DFT results

We ran r2SCAN on a neutral interstitial carbon atom in Ni₇Si (Fm-3m) (32-site supercell) (remark: doubtful) and found that its M_tot per cell is 12.29 μB.
We ran HSE06 on a neutral vacancy on the rubidium sublattice in RbK₃Cu₂As₂ (Pm) (32-site supercell) (remark: doubtful) and found that its M_tot per cell is 1 μB.
When a chromium substitutional on silicon in CuSiO₃ (Pmma) (site fraction 1/8) is calculated with r2SCAN (remark: not the ground state), the M_tot per cell is 10 μB and the largest atomic spin magnetic moment is 1.668 μB.
We ran r2SCAN on a cobalt substitutional on silver in Ag₂MnSnS₄ (I-42m) (site fraction 1/8) and found that its M_tot per cell is 22.05 μB and its largest atomic spin magnetic moment is 4.319 μB.
When a neutral interstitial helium atom in LiRuF₆ (P312) (24-site supercell) is calculated with PBEsol, the M_tot per cell is 9 μB and the largest atomic spin magnetic moment is 2.055 μB.
We ran vdW-DF on a molybdenum substitutional on niobium in RbB₂NbO₆ (Pmn2₁) (site fraction 1/4) and found that its M_tot per cell is 1 μB and its largest atomic spin magnetic moment is 0.772 μB.
When a neutral Cu vacancy in Cs2AgCuO4 (Amm2) (32-atom cell) is calculated with r2SCAN+rVV10, the M_tot per cell is 3 μB and the largest atomic spin magnetic moment is 0.734 μB.
We ran PBEsol on a manganese substitutional on magnesium in huanzalaite (MgWO₄) (site fraction 1/4) and found that its M_tot per cell is 5 μB.
We ran r2SCAN on a copper substitutional on zinc in Sc₄Co₃Zn (P4/mmm) (site fraction 1/4) (remark: doubtful) and found that its M_tot per cell is 3.123 μB.
We ran r2SCAN on a bismuth substitutional on sulfur in CuAu-ordered CuInS₂ (P-4m2) (site fraction 1/16) and found that its M_tot per cell is 1 μB and its largest atomic spin magnetic moment is 0.199 μB.
When a neutral vacancy on the cadmium sublattice in Cd₂Hg₅Te₇ (I-4m2) (28-site supercell) is calculated with LDA (remark: doubtful: the moment doesn't fit the electron count, so bands are partly filled on this k-mesh), the M_tot per cell is 0.575 μB and the largest atomic spin magnetic moment is 0.114 μB.
When a magnesium substitutional on manganese (site 1 of 2) in CoMn₂TiO₆ (R3) (site fraction 1/8) is calculated with PBEsol (remark: doubtful: the moment doesn't fit the electron count, so bands are partly filled on this k-mesh), the M_tot per cell is 18.34 μB and the largest atomic spin magnetic moment is 3.698 μB.
When a bromine substitutional on oxygen (next to 1 Ti) in Ruddlesden-Popper Sr₂TiO₄ (site fraction 1/20) is calculated with PBEsol (remark: doubtful), the M_tot per cell is 0.111 μB and the largest atomic spin magnetic moment is 0.016 μB.
We ran PBEsol on a neutral interstitial hydrogen atom in BaCu₂GeS₄ (P3₁21) (24-site supercell) (remark: doubtful) and found that its M_tot per cell is 0.417 μB and its largest atomic spin magnetic moment is 0.074 μB.
We ran BEEF-vdW on a hafnium substitutional on scandium in ScZrRuIn (P4mm) (site fraction 1/8) (remark: doubtful) and found that its M_tot per cell is 0.006 μB and its largest atomic spin magnetic moment is 0.000 μB.
When a nitrogen substitutional on sulfur (5-fold site) in Mn₂SnS₄ (Cmmm) (site fraction 1/16) is calculated with HSE06 (remark: doubtful), the M_tot per cell is 0.250 μB and the largest atomic spin magnetic moment is 4.451 μB.